Simulation summary

Task: estimate the DFT (r2SCAN) result for CsScO2 in Fd-3m.
Answer: ε_∞ (r2SCAN) 3.10

Q: What does DFT (r2SCAN) give for Ra2HoNbO6 in Fm-3m?
A: The ε_∞ (r2SCAN) is 4.50.